Computed values

1. CH$_2$OH adsorbed on the Mo(321) surface with 2.4 preadsorbed Cp ligands per nm², slab cell with a surface area of 1.67 nm²: optB88-vdW//rev-vdW-DF2 (remark: the same calculation in rev-vdW-DF2 missed its lab check on clean surfaces; the layer has a lower arrangement that the search missed; the clean surface's cell may differ in width) adsorption energy relative to that on the clean surface (positive = destabilized) 0.59 eV